Relaxed structures from a DFT study of these cases:
- SiH3(NSi2H6) adsorbed on a full inhibitor layer of aniline (bound by aniline → C6H6N* + ½ H2; 5.4 per nm²) on bare Cu(111)
- the reaction [C6H6N]* + SiH3(NSi2H6) → NSi2H6* + [C6H6N]SiH3 at a full inhibitor layer of aniline (bound by aniline → C6H6N* + ½ H2; 5.4 per nm²) on bare Cu(111)
- the reaction SiH3(NSi2H6) → SiH3* + NSi2H6* at a full inhibitor layer of aniline (bound by aniline → C6H6N* + ½ H2; 5.4 per nm²) on bare Cu(111)
- SiH3(NSi2H6) adsorbed on a full inhibitor layer of aniline (bound by aniline → C6H6N* + ½ H2; 5.4 per nm²), less one molecule per cell, on bare Cu(111)
- the reaction SiH3(NSi2H6) → SiH2(NSi2H6)* + H* at a full inhibitor layer of aniline (bound by aniline → C6H6N* + ½ H2; 5.4 per nm²), less one molecule per cell, on bare Cu(111)
- the reaction SiH3(NSi2H6) → SiH3* + NSi2H6* at a full inhibitor layer of aniline (bound by aniline → C6H6N* + ½ H2; 5.4 per nm²), less one molecule per cell, on bare Cu(111)
- the reaction [C6H6N]* + SiH3(NSi2H6) → NSi2H6* + [C6H6N]SiH3 at a full inhibitor layer of aniline (bound by aniline → C6H6N* + ½ H2; 5.4 per nm²), less one molecule per cell, on bare Cu(111)

They can include metastable forms and reference structures, such as a clean host or a free molecule. Learned potentials proposed many of the starting structures, and made any amorphous part.

A slab (C42Cu108H51N8Si3), relaxed in r2SCAN+rVV10 with the first 54 atoms held:
212
Lattice="13.0813 0 0 -6.5407 11.3288 0 0 0 30" pbc="T T F"
Cu 2.907 0 6
Cu 7.267 0 6
Cu 11.628 0 6
Cu 0.727 1.259 6
Cu 5.087 1.259 6
Cu 9.448 1.259 6
Cu -1.454 2.518 6
Cu 2.907 2.518 6
Cu 7.267 2.518 6
Cu 0.727 3.776 6
Cu 5.087 3.776 6
Cu 9.448 3.776 6
Cu -1.454 5.035 6
Cu 2.907 5.035 6
Cu 7.267 5.035 6
Cu -3.634 6.294 6
Cu 0.727 6.294 6
Cu 5.087 6.294 6
Cu -1.454 7.553 6
Cu 2.907 7.553 6
Cu 7.267 7.553 6
Cu -3.634 8.811 6
Cu 0.727 8.811 6
Cu 5.087 8.811 6
Cu -5.814 10.07 6
Cu -1.453 10.07 6
Cu 2.907 10.07 6
Cu 1.454 0 8.056
Cu 5.814 0 8.056
Cu 10.174 0 8.056
Cu -0.727 1.259 8.056
Cu 3.634 1.259 8.056
Cu 7.994 1.259 8.056
Cu 1.454 2.518 8.056
Cu 5.814 2.518 8.056
Cu 10.174 2.518 8.056
Cu -0.727 3.776 8.056
Cu 3.634 3.776 8.056
Cu 7.994 3.776 8.056
Cu -2.907 5.035 8.056
Cu 1.454 5.035 8.056
Cu 5.814 5.035 8.056
Cu -0.727 6.294 8.056
Cu 3.634 6.294 8.056
Cu 7.994 6.294 8.056
Cu -2.907 7.553 8.056
Cu 1.454 7.553 8.056
Cu 5.814 7.553 8.056
Cu -5.087 8.811 8.056
Cu -0.727 8.811 8.056
Cu 3.634 8.811 8.056
Cu -2.907 10.07 8.056
Cu 1.454 10.07 8.056
Cu 5.814 10.07 8.056
Cu 8.685 0.013 10.085
Cu 6.548 1.214 10.107
Cu 10.896 1.22 10.142
Cu 2.177 1.286 10.065
Cu -0.017 2.483 10.118
Cu 4.346 2.497 10.117
Cu 8.739 2.512 10.111
Cu 6.494 3.746 10.097
Cu 2.196 3.765 10.126
Cu 10.911 3.752 10.108
Cu 0.001 5.044 10.094
Cu 4.324 4.995 10.137
Cu 8.72 5.026 10.095
Cu -2.234 6.276 10.117
Cu 2.192 6.305 10.13
Cu 6.547 6.28 10.086
Cu 0.014 7.527 10.118
Cu 4.366 7.539 10.087
Cu -2.186 8.807 10.083
Cu 2.18 8.792 10.058
Cu 4.388 10.039 10.084
Cu -4.361 10.052 10.078
Cu -0.025 10.052 10.146
Cu -6.534 11.318 10.088
Cu -2.178 11.3 10.088
Cu 8.717 7.554 10.16
Cu 6.534 8.752 10.169
Cu 2.907 0.075 12.027
Cu 0.71 3.748 12.048
Cu 7.207 4.948 12.049
Cu -1.438 7.543 12.046
Cu 2.889 10.131 11.968
Cu 5.13 1.22 12.073
Cu 7.272 2.468 12.086
Cu 9.424 3.771 12.116
Cu -1.439 5.072 12.092
Cu 5.084 6.229 12.059
Cu 2.995 7.629 12.138
Cu 0.783 8.79 12.1
Cu -5.778 10.02 12.104
Cu 5.12 11.255 12.145
Cu 0.791 1.218 12.185
Cu 9.419 1.23 12.193
Cu 11.66 2.457 12.177
Cu 2.815 5.111 12.198
Cu 0.715 6.317 12.246
Cu -3.609 8.821 12.156
Cu -1.518 10.05 12.235
Cu 2.917 2.55 12.34
Cu 5.083 3.712 12.259
Cu 9.387 6.292 12.261
Cu 7.233 7.464 12.288
Cu 5.145 8.755 12.263
Cu 0.686 11.294 12.311
H 2.308 1.201 13.112
H 9.373 4.403 13.664
H -1.243 5.188 13.762
N 3.81 8.549 13.784
N -2.791 9.56 13.827
H 9.444 0.73 13.926
N 3.958 3.417 13.884
N 1.815 5.922 13.88
N 8.219 6.861 13.918
H -0.08 9.359 13.94
H 3.311 9.427 13.94
N 0.493 10.208 13.926
H 5.028 11.083 13.899
H 6.95 4.427 14.043
N 11.319 2.591 14.085
H 3.558 4.326 14.116
H 2.297 6.787 14.12
H -3.269 10.424 14.084
Si 6.585 10.968 14.069
H -1.529 7.198 14.154
H 5.02 0.939 14.35
H 0.593 3.536 14.267
Si -2.286 4.179 14.305
H -4.425 7.716 14.255
H 0.353 1.015 14.543
H 5.035 6.236 14.46
Si 10.269 1.555 14.939
H 7.625 1.224 15.046
C 7.349 4.808 14.988
C 7.95 6.073 15.045
C -2.48 8.917 15.032
C 4.147 2.768 15.111
C 1.378 5.373 15.09
C -1.83 7.682 15.085
C 4.147 8.104 15.072
C 4.7 1.491 15.236
C 0.738 4.132 15.168
C 4.749 6.866 15.304
H 6.764 8.98 15.342
C 0.821 10.443 15.256
N 6.967 9.97 15.432
C 7.703 0.388 15.728
H 9.362 2.447 15.701
H -2.573 4.657 15.674
H 0.475 8.413 15.848
H 10.902 0.594 15.877
H 6.739 3.045 16.032
H 3.419 9.894 16.021
C 7.22 4.012 16.116
H 3.349 4.424 16.218
C 3.847 8.912 16.182
C 0.74 9.402 16.194
H -3.384 10.442 16.243
H 1.314 1.043 16.346
C 3.782 3.438 16.29
H -1.048 6.112 16.305
C 1.611 6.062 16.295
C 8.335 6.534 16.313
H 2.131 7.011 16.272
C -1.551 7.067 16.296
C -2.854 9.5 16.252
H -0.201 2.668 16.407
C 0.31 3.623 16.388
H -4.318 7.523 16.402
C 4.899 0.935 16.494
C 4.96 6.423 16.603
H -1.199 11.285 16.575
H 5.417 5.459 16.761
C -5.886 10.356 16.763
C 1.094 0.309 17.111
C 7.985 0.595 17.073
H 8.235 1.594 17.41
C 7.666 4.464 17.354
C 8.203 5.744 17.443
C 3.99 2.882 17.537
C 1.211 5.535 17.512
C -1.89 7.678 17.497
H 6.745 8.402 17.519
C 4.049 8.457 17.473
C -2.547 8.903 17.464
C 0.974 9.623 17.536
C 0.54 4.317 17.57
C 4.553 1.617 17.652
C 4.584 7.194 17.694
C 7.042 9.409 17.78
C 1.351 10.885 17.99
H 7.554 3.843 18.235
H 0.884 8.793 18.229
H 3.794 9.104 18.303
C 1.304 0.64 18.443
H 3.707 3.449 18.419
H 1.422 6.091 18.419
H 8.531 6.139 18.398
H -1.656 7.194 18.437
H -2.845 9.401 18.38
H 0.207 3.908 18.517
H 4.722 1.162 18.621
H 1.647 1.641 18.677
H 4.75 6.829 18.701
H 1.553 11.06 19.039
C 7.261 9.746 19.106
C -5.431 11.035 19.454
H 7.124 8.99 19.871
H -5.265 11.302 20.491

A slab (C42Cu108H42N7), relaxed in r2SCAN+rVV10 with the first 54 atoms held:
199
Lattice="13.0813 0 0 -6.5407 11.3288 0 0 0 27.5" pbc="T T F"
Cu 2.907 0 6
Cu 7.267 0 6
Cu 11.628 0 6
Cu 0.727 1.259 6
Cu 5.087 1.259 6
Cu 9.448 1.259 6
Cu -1.454 2.518 6
Cu 2.907 2.518 6
Cu 7.267 2.518 6
Cu 0.727 3.776 6
Cu 5.087 3.776 6
Cu 9.448 3.776 6
Cu -1.454 5.035 6
Cu 2.907 5.035 6
Cu 7.267 5.035 6
Cu -3.634 6.294 6
Cu 0.727 6.294 6
Cu 5.087 6.294 6
Cu -1.454 7.553 6
Cu 2.907 7.553 6
Cu 7.267 7.553 6
Cu -3.634 8.811 6
Cu 0.727 8.811 6
Cu 5.087 8.811 6
Cu -5.814 10.07 6
Cu -1.453 10.07 6
Cu 2.907 10.07 6
Cu 1.454 0 8.055
Cu 5.814 0 8.055
Cu 10.174 0 8.055
Cu -0.727 1.259 8.055
Cu 3.634 1.259 8.055
Cu 7.994 1.259 8.055
Cu 1.454 2.518 8.055
Cu 5.814 2.518 8.055
Cu 10.174 2.518 8.055
Cu -0.727 3.776 8.055
Cu 3.634 3.776 8.055
Cu 7.994 3.776 8.055
Cu -2.907 5.035 8.055
Cu 1.454 5.035 8.055
Cu 5.814 5.035 8.055
Cu -0.727 6.294 8.055
Cu 3.634 6.294 8.055
Cu 7.994 6.294 8.055
Cu -2.907 7.553 8.055
Cu 1.454 7.553 8.055
Cu 5.814 7.553 8.055
Cu -5.087 8.811 8.055
Cu -0.727 8.811 8.055
Cu 3.634 8.811 8.055
Cu -2.907 10.07 8.055
Cu 1.454 10.07 8.055
Cu 5.814 10.07 8.055
Cu 6.521 1.254 10.033
Cu 8.712 7.525 10.048
Cu 0.008 0.011 10.095
Cu 10.876 1.246 10.099
Cu 0.012 2.478 10.118
Cu 4.352 2.509 10.089
Cu 8.741 2.498 10.11
Cu 2.188 3.773 10.126
Cu 6.512 3.785 10.141
Cu 10.875 3.77 10.117
Cu 0.017 5.03 10.102
Cu 4.32 5.009 10.138
Cu 8.714 5.001 10.11
Cu 6.555 6.245 10.103
Cu -2.17 6.298 10.112
Cu 2.184 6.325 10.14
Cu 4.359 7.537 10.094
Cu -2.176 8.784 10.09
Cu 2.197 8.824 10.125
Cu 6.499 8.792 10.101
Cu -0.038 10.032 10.069
Cu 4.351 10.046 10.128
Cu -4.366 10.085 10.072
Cu -2.216 11.278 10.147
Cu 2.183 11.326 10.077
Cu 2.192 1.277 10.168
Cu -0.01 7.505 10.151
Cu 7.241 2.425 12.013
Cu -3.712 8.788 11.995
Cu 0.636 11.298 11.986
Cu 11.663 0.013 12.075
Cu 5.095 1.203 12.053
Cu 11.627 2.506 12.099
Cu 0.702 3.718 12.085
Cu -1.459 5.024 12.091
Cu -3.627 6.309 12.076
Cu 5.133 6.25 12.056
Cu 7.279 7.522 12.077
Cu 0.752 8.815 12.069
Cu 7.24 10.027 12.052
Cu 9.445 1.277 12.239
Cu 2.979 2.572 12.198
Cu 5.118 3.749 12.237
Cu 9.451 3.752 12.24
Cu 2.837 5.123 12.189
Cu 2.999 7.655 12.191
Cu -1.48 10.022 12.248
Cu 2.869 10.186 12.182
Cu -3.654 11.313 12.239
Cu 0.729 1.214 12.312
Cu 7.308 5.046 12.279
Cu 0.71 6.306 12.264
Cu -1.471 7.53 12.263
Cu 5.126 8.809 12.25
N 9.151 0.077 13.828
N 8.181 4.039 13.807
N -1.794 8.783 13.81
N 1.927 0.657 13.883
N 4 3.269 13.852
N 1.831 5.829 13.86
N 4.003 8.358 13.876
H 5.23 0.837 14.035
H 7.524 3.285 14.024
H 0.032 3.81 14.016
H 5.324 5.988 14.033
H 7.475 9.455 13.998
H 8.157 0.046 14.056
H -2.785 8.797 14.062
H 2.325 1.538 14.204
H 3.52 4.111 14.167
H -2.926 5.838 14.227
H 2.37 6.637 14.167
H 0.893 8.733 14.185
H 3.545 9.215 14.182
H 11.839 0.122 14.277
C 5.125 1.387 14.977
C 4.484 2.63 15.004
C 0.466 4.122 14.975
C 8.793 4.368 15.029
C 1.369 5.187 15.019
C 5.214 6.528 14.979
C 4.542 7.753 15.021
C -1.099 8.795 15.027
C -5.261 9.869 14.953
C -4.741 11.167 15.011
C 9.821 0.232 15.054
C 9.815 5.317 15.125
C 0.296 8.777 15.101
C 11.213 0.232 15.167
H -0.705 2.697 16.05
H 6.299 5.026 16.036
H 7.296 8.077 15.992
C 5.568 0.776 16.139
H 7.604 2.96 16.146
C 0.025 3.493 16.126
C 5.76 5.958 16.118
C 7.692 9.08 16.085
H -0.529 11.121 16.08
H 7.99 0.372 16.162
C 9.069 0.355 16.233
C 8.395 3.705 16.2
C -1.822 8.84 16.226
H -2.904 8.856 16.185
C 2.198 0.314 16.274
C 4.296 3.225 16.262
H 3.773 4.17 16.321
C -2.644 5.573 16.337
C 1.808 5.611 16.284
C 4.42 8.373 16.277
C 0.938 8.802 16.33
H 3.951 9.345 16.346
C 11.82 0.332 16.411
H 2.591 1.32 16.36
H -1.821 6.276 16.374
H 2.515 6.431 16.353
H 2.017 8.783 16.364
H 12.896 0.314 16.476
C -5.006 9.572 17.329
C 5.406 1.394 17.374
C 4.76 2.625 17.422
C 0.48 3.912 17.372
C 8.999 3.986 17.415
C 1.366 4.982 17.439
C 5.612 6.571 17.357
C 4.931 7.783 17.423
C -4.476 10.857 17.408
C 9.678 0.457 17.471
C 10.028 4.918 17.493
C -1.177 8.868 17.451
C 0.212 8.851 17.515
C 11.064 0.447 17.572
H 6.037 6.117 18.244
H -5.115 8.956 18.214
H 5.753 0.906 18.277
H 0.127 3.424 18.273
H 8.672 3.455 18.302
H 9.059 0.551 18.358
H 4.601 3.126 18.371
H -2.56 5.121 18.436
H 1.727 5.334 18.4
H 4.822 8.301 18.37
H -1.772 8.908 18.357
H -4.162 11.263 18.364
H 11.555 0.519 18.535
H 0.727 8.87 18.468

A slab (C42Cu108H51N8Si3), relaxed in r2SCAN+rVV10 with the first 54 atoms held:
212
Lattice="13.0813 0 0 -6.5407 11.3288 0 0 0 30" pbc="T T F"
Cu 2.907 0 6
Cu 7.267 0 6
Cu 11.628 0 6
Cu 0.727 1.259 6
Cu 5.087 1.259 6
Cu 9.448 1.259 6
Cu -1.454 2.518 6
Cu 2.907 2.518 6
Cu 7.267 2.518 6
Cu 0.727 3.776 6
Cu 5.087 3.776 6
Cu 9.448 3.776 6
Cu -1.454 5.035 6
Cu 2.907 5.035 6
Cu 7.267 5.035 6
Cu -3.634 6.294 6
Cu 0.727 6.294 6
Cu 5.087 6.294 6
Cu -1.454 7.553 6
Cu 2.907 7.553 6
Cu 7.267 7.553 6
Cu -3.634 8.811 6
Cu 0.727 8.811 6
Cu 5.087 8.811 6
Cu -5.814 10.07 6
Cu -1.453 10.07 6
Cu 2.907 10.07 6
Cu 1.454 0 8.056
Cu 5.814 0 8.056
Cu 10.174 0 8.056
Cu -0.727 1.259 8.056
Cu 3.634 1.259 8.056
Cu 7.994 1.259 8.056
Cu 1.454 2.518 8.056
Cu 5.814 2.518 8.056
Cu 10.174 2.518 8.056
Cu -0.727 3.776 8.056
Cu 3.634 3.776 8.056
Cu 7.994 3.776 8.056
Cu -2.907 5.035 8.056
Cu 1.454 5.035 8.056
Cu 5.814 5.035 8.056
Cu -0.727 6.294 8.056
Cu 3.634 6.294 8.056
Cu 7.994 6.294 8.056
Cu -2.907 7.553 8.056
Cu 1.454 7.553 8.056
Cu 5.814 7.553 8.056
Cu -5.087 8.811 8.056
Cu -0.727 8.811 8.056
Cu 3.634 8.811 8.056
Cu -2.907 10.07 8.056
Cu 1.454 10.07 8.056
Cu 5.814 10.07 8.056
Cu 6.509 1.261 10.044
Cu 10.88 1.259 10.124
Cu 0.006 2.471 10.129
Cu 4.348 2.515 10.102
Cu 8.712 2.494 10.075
Cu 2.193 3.777 10.11
Cu 6.494 3.775 10.099
Cu 10.904 3.755 10.104
Cu -0.002 5.031 10.116
Cu 8.728 5.021 10.096
Cu -2.195 6.283 10.134
Cu 2.196 6.322 10.123
Cu 6.551 6.275 10.082
Cu 0 7.507 10.117
Cu 4.362 7.538 10.099
Cu 8.735 7.506 10.085
Cu -2.171 8.79 10.119
Cu 2.197 8.822 10.11
Cu 6.518 8.778 10.126
Cu -0.047 10.041 10.073
Cu 4.355 10.038 10.115
Cu -4.344 10.052 10.104
Cu -6.522 11.326 10.093
Cu -2.222 11.295 10.145
Cu 2.176 11.326 10.058
Cu 2.188 1.277 10.164
Cu 4.338 5.008 10.156
Cu 7.161 0.006 11.975
Cu 5.077 1.233 12.08
Cu 7.198 2.486 12.068
Cu 0.751 3.733 12.064
Cu 9.365 3.705 12.079
Cu -1.412 5.004 12.122
Cu 7.253 4.972 12.118
Cu 5.139 6.271 12.081
Cu 7.307 7.484 12.14
Cu -1.402 7.553 12.148
Cu -3.629 8.732 12.116
Cu 0.74 8.836 12.058
Cu 7.26 10.011 12.065
Cu 2.862 10.191 12.133
Cu 5.128 11.304 12.059
Cu 9.389 1.263 12.185
Cu -1.393 2.47 12.163
Cu 2.975 2.567 12.199
Cu 2.877 5.146 12.179
Cu 0.757 6.32 12.224
Cu 2.998 7.688 12.181
Cu -3.678 11.321 12.224
Cu 0.74 1.197 12.307
Cu 5.099 3.765 12.315
Cu 9.444 6.19 12.309
Cu 5.152 8.787 12.284
Cu -1.478 10.06 12.257
H -4.358 7.586 13.079
H 9.54 2.755 13.498
N 9.07 0.054 13.792
H -1.34 2.765 13.769
N 1.9 5.888 13.831
H -1.009 7.415 13.822
N 1.867 0.633 13.903
N 3.947 3.276 13.904
N -2.371 5.18 13.856
N 3.938 8.458 13.883
H 8.072 0.013 13.997
H 0.789 3.448 14.149
H 3.414 4.115 14.131
H 2.366 6.753 14.098
H 3.478 9.349 14.067
H 7.232 9.504 14.097
N -2.003 9.871 14.076
H 2.343 1.48 14.208
H 11.725 0.062 14.335
H -2.98 10.047 14.292
H 5.474 1.059 14.382
Si 7.51 4.912 14.363
H 0.635 9.456 14.394
Si 10.47 3.602 14.49
H 5.017 6.052 14.455
Si -1.923 6.586 14.733
C 9.693 0.388 14.996
H 6.271 4.366 14.962
C 1.454 5.306 15.023
C -5.524 9.945 15.044
C 4.324 2.727 15.138
C 0.884 4.034 15.066
H 7.792 6.197 15.051
H -3.113 7.374 15.113
C 4.286 7.949 15.144
C -4.925 11.212 15.062
C 11.08 0.343 15.169
C -1.358 9.518 15.226
C 5.105 1.571 15.271
H 8.308 2.892 15.283
N 8.692 3.84 15.349
C 4.852 6.687 15.326
C 0.04 9.364 15.304
H 11.048 3.237 15.802
H -1.081 6.302 15.92
H 7.823 0.739 15.998
C 8.901 0.712 16.114
C 1.618 5.989 16.239
H 2.087 6.963 16.236
H 6.893 8.242 16.151
C 7.348 9.223 16.21
H 3.617 9.701 16.195
C 1.996 0.392 16.317
H 0.049 2.48 16.259
C 3.886 3.348 16.324
C 0.478 3.471 16.264
H 3.311 4.26 16.259
C 4.043 8.716 16.299
C 11.636 0.554 16.42
H 2.46 1.367 16.369
C -2.093 9.319 16.418
H -3.17 9.385 16.372
H 12.702 0.449 16.542
C 5.371 1.039 16.528
C 0.658 9.136 16.523
H 5.956 0.135 16.613
C 5.188 6.235 16.595
H 1.734 9.068 16.564
H 5.642 5.262 16.705
C 8.611 4.197 16.753
H -2.659 5.37 16.802
H 6.812 3.066 17.038
C 9.466 0.936 17.36
C 9.561 5.016 17.351
C 1.203 5.429 17.435
C -5.367 9.75 17.444
C 10.844 0.854 17.522
C 7.547 3.71 17.505
C 0.621 4.166 17.461
C -4.769 11.006 17.484
C 4.158 2.814 17.572
C 4.362 8.253 17.564
C -1.468 9.071 17.624
C 4.891 1.639 17.687
C 4.948 7.004 17.725
C -0.079 8.998 17.695
H 8.822 1.17 18.199
H 2.083 0.11 18.428
H 0.293 3.721 18.393
H 1.339 5.992 18.353
H 4.164 8.891 18.419
H 7.54 9.182 18.35
H 11.299 1.011 18.493
H 3.78 3.325 18.451
H -2.075 8.948 18.515
H 0.424 8.821 18.638
H 5.099 1.194 18.654
C 9.43 5.363 18.689
H 5.221 6.632 18.705
C 7.422 4.056 18.842
H -2.902 6.002 19.141
H 6.583 3.67 19.411
C 8.361 4.89 19.44
H 8.263 5.164 20.483

A slab (C36Cu108H42N7Si2), relaxed in r2SCAN+rVV10 with the first 54 atoms held:
195
Lattice="13.0813 0 0 -6.5407 11.3288 0 0 0 30" pbc="T T F"
Cu 2.907 0 6
Cu 7.267 0 6
Cu 11.628 0 6
Cu 0.727 1.259 6
Cu 5.087 1.259 6
Cu 9.448 1.259 6
Cu -1.454 2.518 6
Cu 2.907 2.518 6
Cu 7.267 2.518 6
Cu 0.727 3.776 6
Cu 5.087 3.776 6
Cu 9.448 3.776 6
Cu -1.454 5.035 6
Cu 2.907 5.035 6
Cu 7.267 5.035 6
Cu -3.634 6.294 6
Cu 0.727 6.294 6
Cu 5.087 6.294 6
Cu -1.454 7.553 6
Cu 2.907 7.553 6
Cu 7.267 7.553 6
Cu -3.634 8.811 6
Cu 0.727 8.811 6
Cu 5.087 8.811 6
Cu -5.814 10.07 6
Cu -1.453 10.07 6
Cu 2.907 10.07 6
Cu 1.454 0 8.056
Cu 5.814 0 8.056
Cu 10.174 0 8.056
Cu -0.727 1.259 8.056
Cu 3.634 1.259 8.056
Cu 7.994 1.259 8.056
Cu 1.454 2.518 8.056
Cu 5.814 2.518 8.056
Cu 10.174 2.518 8.056
Cu -0.727 3.776 8.056
Cu 3.634 3.776 8.056
Cu 7.994 3.776 8.056
Cu -2.907 5.035 8.056
Cu 1.454 5.035 8.056
Cu 5.814 5.035 8.056
Cu -0.727 6.294 8.056
Cu 3.634 6.294 8.056
Cu 7.994 6.294 8.056
Cu -2.907 7.553 8.056
Cu 1.454 7.553 8.056
Cu 5.814 7.553 8.056
Cu -5.087 8.811 8.056
Cu -0.727 8.811 8.056
Cu 3.634 8.811 8.056
Cu -2.907 10.07 8.056
Cu 1.454 10.07 8.056
Cu 5.814 10.07 8.056
Cu 6.51 1.256 10.041
Cu 10.884 1.25 10.108
Cu -0.005 2.47 10.138
Cu 4.345 2.513 10.095
Cu 8.718 2.486 10.08
Cu 2.187 3.778 10.103
Cu 6.495 3.772 10.103
Cu 10.897 3.756 10.112
Cu -0.005 5.037 10.117
Cu 4.324 5.011 10.135
Cu 8.731 5.015 10.093
Cu -2.181 6.29 10.119
Cu 2.188 6.327 10.118
Cu 6.54 6.283 10.054
Cu -4.336 7.512 10.111
Cu -0.002 7.516 10.126
Cu 4.359 7.546 10.09
Cu -2.169 8.795 10.116
Cu 2.2 8.825 10.125
Cu 6.516 8.791 10.111
Cu -0.047 10.04 10.073
Cu 4.357 10.044 10.125
Cu -4.344 10.065 10.103
Cu -6.521 11.327 10.1
Cu -2.223 11.301 10.141
Cu 2.177 11.31 10.062
Cu 2.185 1.279 10.165
Cu 7.174 0.004 11.972
Cu 5.132 6.268 12.041
Cu 5.082 1.237 12.077
Cu 9.421 1.248 12.149
Cu 7.203 2.487 12.062
Cu 0.724 3.728 12.056
Cu 9.329 3.691 12.102
Cu -1.42 5.011 12.123
Cu 7.246 5.013 12.072
Cu 7.314 7.49 12.091
Cu -3.637 8.746 12.104
Cu 0.745 8.835 12.069
Cu 7.276 9.997 12.071
Cu 5.14 11.31 12.075
Cu 2.859 0.017 12.235
Cu 11.628 2.48 12.174
Cu 2.979 2.587 12.189
Cu 2.848 5.141 12.163
Cu 9.454 6.208 12.237
Cu 0.743 6.335 12.226
Cu -1.422 7.572 12.171
Cu 3.015 7.678 12.183
Cu -1.489 10.071 12.24
Cu 2.883 10.17 12.185
Cu 0.722 1.212 12.315
Cu 5.116 3.774 12.273
Cu 5.158 8.795 12.261
N 9.153 0.091 13.782
N -2.472 5.302 13.8
N 1.875 5.882 13.831
N 1.889 0.709 13.903
H 9.06 3.209 13.861
N 3.962 3.358 13.86
H -1.033 7.44 13.928
N 4.078 8.31 13.905
H 8.155 0.149 13.98
H 11.433 2.716 14.036
H 5.513 6.002 13.988
H 0.661 3.476 14.094
H 3.431 4.199 14.085
H 2.365 6.729 14.117
H 7.464 9.502 14.098
N -1.929 9.948 14.08
H 2.329 1.58 14.196
H 3.605 9.152 14.227
H 0.717 9.632 14.161
H 5.537 1.186 14.329
H -2.899 10.072 14.353
Si 10.38 3.743 14.456
H 5.197 10.976 14.489
Si -2.059 6.671 14.762
C 9.779 0.408 14.995
C 0.746 4.056 15.018
C 1.361 5.311 15
C 5.35 6.487 14.956
H -3.24 7.531 15.018
C 4.615 7.675 15.036
C -5.327 9.966 15.046
C 4.385 2.843 15.098
C 0.217 9.527 15.126
C -4.832 11.277 15.065
C 5.201 1.715 15.222
C -1.185 9.635 15.178
C 11.121 0.118 15.256
H 7.989 1.278 15.805
H 10.273 3.731 15.936
C 9.018 1.01 16.012
H 6.462 4.964 15.958
H -1.415 6.272 16.039
C 5.896 5.881 16.077
H 7.258 8.205 16.145
H -0.181 2.516 16.174
C 0.281 3.496 16.198
H 3.348 4.366 16.213
C 1.497 5.983 16.226
H 1.988 6.948 16.242
C 7.625 9.221 16.209
H 2.041 9.301 16.198
C 2.069 0.481 16.317
C 3.968 3.481 16.279
C 4.443 8.224 16.32
C 0.963 9.33 16.271
H 2.464 1.489 16.368
H 3.944 9.179 16.425
C -1.797 9.422 16.434
C 11.656 0.367 16.512
C 5.575 1.247 16.475
H -2.874 9.47 16.501
H 6.197 0.367 16.553
H 12.683 0.101 16.706
C 9.556 1.249 17.265
C 5.693 6.427 17.341
C 0.414 4.178 17.403
C 1.03 5.425 17.404
C 4.958 7.602 17.447
C -5.112 9.769 17.44
C 10.882 0.922 17.526
C 4.346 3.012 17.526
C 0.349 9.175 17.512
C -4.616 11.07 17.48
C 5.153 1.887 17.636
C -1.042 9.201 17.573
H 8.935 1.701 18.03
H 6.101 5.942 18.219
H 0.048 3.737 18.322
H 1.148 5.977 18.33
H -5.221 9.185 18.346
H 2.217 0.19 18.423
H 4.003 3.538 18.41
H 4.804 8.063 18.416
H 0.945 9.024 18.404
H 11.315 1.097 18.504
H -1.55 9.061 18.521
H 5.448 1.502 18.605

A molecule (C6H9NSi), relaxed in r2SCAN+rVV10:
17
C6H9NSi
N -0.318 0.379 -1.587
C 0.161 0.241 -0.289
C 1.292 0.952 0.132
C 1.769 0.814 1.425
C 1.137 -0.032 2.329
C 0.015 -0.74 1.917
C -0.472 -0.609 0.624
H 0.216 1.014 -2.158
H 1.792 1.615 -0.566
H 2.646 1.375 1.728
H 1.513 -0.138 3.339
H -0.491 -1.404 2.607
H -1.35 -1.172 0.324
Si -1.685 -0.411 -2.29
H -1.744 0.083 -3.684
H -2.942 -0.079 -1.575
H -1.539 -1.888 -2.275
